With r²SCAN+rVV10, we obtain for HfScPb10CsO24 (Cm) a ρ_calc of 7.60 g/cm3, an E_hull (compound itself excluded from the hull) of 68 meV per atom and an E_coh of 4.43 eV per atom.
With r²SCAN+rVV10, we obtain for intermetallic CsAuTlIn3 (Cmcm) a shear elastic modulus of 15 GPa and an E of 39 GPa.
With r2SCAN, we obtain for Ta7PtB8 (Pmmm) a ρ_calc of 14.49 g/cm3, an E_hull (compound itself excluded from the hull) of 9 meV per atom, an E_coh of 7.76 eV per atom and a DOS(EF) of 0.24 per eV per atom.
With r2SCAN, we obtain for the lithium actinium nitride Li3AcN2 (Ia-3) a bulk elastic modulus of 64 GPa.
Calculations on the potassium yttrium zirconium selenide K6YZr4Se10 (R3m) with r²SCAN+rVV10 yield an exfoliation energy of 36.8 meV Å⁻² and an exfoliation energy per unit area without the van der Waals term of 31.3 meV Å⁻².
Calculations on TlIn2Ga2O10As (R-3) with HSE06 yield a computed band gap of 2.59 eV.
With the study of adsorption in HSE06 (starting from r²SCAN's structures), we obtain for In4LaBa4KO12(010) surface (Cmmm) (slab: large) an energy of adsorption of CO from the Heyd–Scuseria–Ernzerhof (HSE06) functional of -0.63 eV.
Calculations on the (0001) surface of ZnWN2 (P63/mmc) with r2SCAN yield an ionization energy of 4.38 eV.